Simulation summary

* α-cristobalite SiO2(101) surface with 4.9 single silanol groups per nm², band of the rock of CH3 bonded to In (the lower in wavenumber of 2 such; 2 modes per cell) at the reacting site after the step Hf-O-H* + InMe3 → Hf-O-InMe2* + CH4 (earlier: HfCl4 binds at O-H and loses Cl as HCl, then H2O replaces the grafted group's Cl with OH, releasing HCl (three times)), 1.6 nm² per periodic cell: r2SCAN+rVV10 (remark: such values missed their lab check in r2SCAN+rVV10; the product may have lower forms; less sure, as it couples to atoms that were held) lowest harmonic frequency in the band 670 cm⁻¹, ω_harm (highest mode of the band) 692 cm⁻¹